Calculated properties

orthorhombic TiW4 (#69) / TM / calculated Eg 0.0 eV
monoclinic SnWSSe3 (#6) / hybrid DFT (HSE06) / calculated Eg 0.0 eV
monoclinic AuTlBr4 (#12) / DFT (LDA) / calculated Eg 0.7 eV
CdBe4S3Te2 (Imm2), +3.38% shear strain between [001] and [100] / hybrid DFT (HSE06) / calculated Eg 1.6 eV
tetragonal NiCo6In (#123), keeping the NiCo6Al lattice / hybrid DFT (HSE06) / calculated Eg 0.0 eV
orthorhombic Y2NiPdAs2 (#26), under uniaxial strain of +1.6% in the [010] direction / DFT (r2SCAN) / calculated Eg 0.0 eV
trigonal W2Sn3SSe9 (#156) / HSEsol / calculated Eg 0.0 eV
tetragonal Ti5WCo4 (#123), at 2.5 gigapascals / r²SCAN-L / calculated Eg 0.0 eV
tetragonal In4BiSe3 (#139) / OFR2 / calculated Eg 0.0 eV
triclinic Ti4CoNi3 (#2), P-1 ordering, 50% unlike pairs / r²SCAN+rVV10 / calculated Eg 0.0 eV
tetragonal Sc2InGa2N5 (#107) / DFT (PBEsol) / calculated Eg 0.2 eV
AgReO4 (I41cd) / rev-vdW-DF2 / calculated Eg 2.6 eV
tetragonal CdHgZn2S4 (#121), keeping the MgHgZn2S4 lattice / WC / calculated Eg 0.9 eV
stannite-type CuMn2InSe4 (I-42m), +0.5% uniaxial strain along [110] / LC-ωPBE / calculated Eg 6.4 eV
InB4N5 (Imm2) / HSE12s / calculated Eg 3.3 eV
orthorhombic CsUAgS3 (#63) / r²SCAN+SOC / calculated Eg 0.0 eV